Computed values

| Crystal | Symmetry | Functional | Result |
|---|---|---|---|
| HfTi2Te6 | P-31m | r2SCAN+rVV10 | nearest neighbours (Ti–Te) 2.78 Å; nearest neighbours (Hf–Te) 2.85 Å |
| LaAuAl4 | Cmcm | r2SCAN | nearest neighbours (Au–Al) 2.50 Å; nearest neighbours (Al–Al) 2.69 Å; nearest neighbours (La–Al) 2.97 Å |
| La2Y7 | P-31m | r2SCAN | nearest neighbours (Y–Y) 3.61 Å; nearest neighbours (La–La) 3.66 Å; nearest neighbours (La–Y) 3.66 Å |
| Ta2NiSe7 | C2/m | r2SCAN+rVV10 | nearest neighbours (Ni–Se) 2.39 Å; nearest neighbours (Ta–Se) 2.47 Å; nearest neighbours (Se–Se) 2.57 Å |
| Ni7P3 | R-3 | r2SCAN | nearest neighbours (Ni–P) 2.12 Å |
| Y8CuIn3 | P63mc | r2SCAN | nearest neighbours (Y–Cu) 2.74 Å; nearest neighbours (Y–In) 3.11 Å; nearest neighbours (Y–Y) 3.38 Å |
| MgZn2Ga | P4/mmm | r2SCAN | nearest neighbours (Mg–Zn) 2.84 Å; nearest neighbours (Zn–Ga) 2.84 Å |
| Ba4TiN4 | P-1 | r2SCAN | nearest neighbours (Ti–N) 1.95 Å; nearest neighbours (Ba–N) 2.64 Å |
| LaFe2Si2 | I4/mmm | r2SCAN | nearest neighbours (Fe–Si) 2.38 Å; nearest neighbours (La–Si) 3.20 Å |
| Zr2MoGe2 | P4/mbm | r2SCAN | nearest neighbours (Ge–Ge) 2.54 Å; nearest neighbours (Mo–Ge) 2.67 Å; nearest neighbours (Zr–Ge) 2.69 Å |
| Li8PuO6 | R-3 | r2SCAN | nearest neighbours (Li–O) 1.88 Å; nearest neighbours (Pu–O) 2.24 Å |
| Rh2Ga3 | P-3m1 | r2SCAN | nearest neighbours (Rh–Ga) 2.50 Å |
| (NH4)2PaF7 | P21/c | r2SCAN+rVV10 | nearest neighbours (N–H) 1.02 Å; nearest neighbours (H–F) 1.76 Å; nearest neighbours (Pa–F) 2.15 Å |
| Mn2Ni3Pd3 | Pmmm | r2SCAN | nearest neighbours (Mn–Ni) 2.60 Å; nearest neighbours (Mn–Pd) 2.60 Å; nearest neighbours (Ni–Pd) 2.60 Å |
| SrPt4B | P6/mmm | r2SCAN | nearest neighbours (Pt–B) 2.19 Å; nearest neighbours (Pt–Pt) 2.77 Å; nearest neighbours (Sr–Pt) 3.15 Å |
| NaCaCrH6 | F-43m | r2SCAN | nearest neighbours (Cr–H) 1.70 Å; nearest neighbours (Ca–H) 2.56 Å; nearest neighbours (Na–H) 2.56 Å |